Computed values

r²SCAN+rVV10 run on cubic PdSe2 finished: electronic DOS in a window of about ±0.4 eV centered on the Fermi energy = 0.587 states/eV per atom
DFT-PBEsol run on PtAu4Ag(0 1 0) (Cmc2_1), d_slab = 22.1 Å (remark: doubtful: the cells may differ in a second way, such as a distortion that only some of them made, so their differences needn't come from the stated change) finished: workfunction = 5.07 eV
DFT-HSE06 run on IrRhNi2Al4 (R-3m) (remark: doubtful: it includes the strain energy of another functional's geometry) finished: E_form = -0.93 eV per atom
WC run on MgZrTiO5 (C2/m), (001) surface, 10.2 Å film (remark: doubtful: it includes the strain energy of another functional's geometry) finished: surface energy σ = 1.62 J/m^2
DFT-r2SCAN run on BaMg2PtSi (I4mm), neutral Mg vacancy, 25-atom cell, from the pure elements finished: formation energy = 1.92 eV
DFT-r2SCAN run on MgGa2SnAs4 (I-42m) finished: E_form = -0.42 eV per atom
rev-vdW-DF2 run on TiSn3S7Se (Pm), two-dimensional (2D) nanosheet, 2-layer stack (remark: doubtful) finished: electron affinity = 6.16 eV
PET-MAD-S 1.6 (machine-learned potential) run on Ag2Cu (P4/nmm) finished: average volume per atom = 15.4 Å^3/atom
DFT-HSE06 run on MgAg2SnSe4 (I-42m) (remark: doubtful) finished: calculated width of the largest electronic gap close to E_F = 1.112 eV
DFT-r2SCAN run on Sr5CaSeTe5 (Cm) (remark: doubtful) finished: electron effective mass = 0.37 m_e
optB88-vdW run on MgTi2Ir2, (101) film, about 11 Å thick (on the ordered crystal's own axes) finished: workfunction = 3.96 eV
DFT-r2SCAN run on Ti4Ni3Ag5Al4 (P-43m) finished: electronic DOS in a window of about ±0.4 eV centered on the Fermi energy = 0.478 states/eV per atom, enthalpy of mixing ΔH_mix from the Fm-3m end members TiAg2Al and TiNi2Al = 54.92 meV per atom
DFT-PBEsol run on H-type La2Si2O7, In_{La} center (site 1 of 4), substitution level 1/8 finished: substitutional energy = 6.46 eV
SevenNet-0 (machine-learned potential) run on Ge2SnN4 (R3m) finished: elastic tensor component C44 = 77.99 GPa, highest Gamma-point phonon wavenumber of the calculated cell = 761.6 cm^-1, ν_VRH = 0.298, estimated Vickers hardness (empirical correlation) = 12.95 GPa, longitudinal acoustic velocity (polycrystalline average) = 6.701 km/s, transverse acoustic velocity v_T in polycrystalline form = 3.597 km/s
r²SCAN+rVV10 run on Ca2PtNiN (P4/mmm), v_{Ca} (q = 0) center, 30-atom supercell, referenced to the pure elements finished: formation energy = 4.22 eV
r²SCAN+D3(BJ) run on ZrNbSe4 (P2/m) finished: average volume per atom = 23.5 Å^3/atom
PBEsol+DMFT run on FeCoAl2 (P4/mmm), Zn substituting for Al, 1 in 16 finished: maximum long-time d-shell magnetic moment in the paramagnetic phase = 0.684 Bohr magnetons, highest instantaneous on-site magnetic moment of the d electrons = 1.750 Bohr magnetons
DFT (LDA) run on SrAu2AgZn2(10-10) (P-3m1), d_slab = 11.6 Å finished: workfunction = 4.29 eV
BEEF-vdW run on Pt5Se8Te2 (P-3m1), S substituting for Se (site 3 of 4), 1 in 24 finished: electronic DOS in a window of about ±0.4 eV centered on the Fermi energy = 0.300 states/eV per atom
DFT-HSE06 run on Sr2Pd5Au5 (Pmmm), Ba_{Sr} center (next to 6 Au and 12 Pd), substitution level 1/4 finished: electronic DOS in a window of about ±0.4 eV centered on the Fermi energy = 0.238 states/eV per atom
DFT-PBEsol run on SrAg5 (F-43m), v_{Ag} (q = 0) center (6-fold site), 24 atoms/cell finished: electronic DOS in a window of about ±0.4 eV centered on the Fermi energy = 0.380 states/eV per atom
optB86b-vdW run on Zr2Ta3Ge4 (P2_1/c) finished: calculated band gap = 0.00 eV
DFT-r2SCAN run on Sr2PtIn6(10-10) (P-3m1), d_slab = 22.8 Å finished: mean nearest-neighbor separation = 2.928 Å, slab thickness between the outermost nuclei = 20.78 Å, minimum atomic pair distance r_min = 2.752 Å
PBEsol+D3 run on Ga3Al2BAs6 (P3m1), Ge substituting for Al (site 1 of 2), 1 in 6 (remark: doubtful: it includes the strain energy of another functional's geometry) finished: substitutional energy = 1.56 eV